{"formula": "(11-20) RbKZn2P2 surface", "sg": "P-3m1", "case": "10.1 Å thick film", "xc": "DFT (PBEsol)", "conduction band minimum below the vacuum level [eV]": 2.54}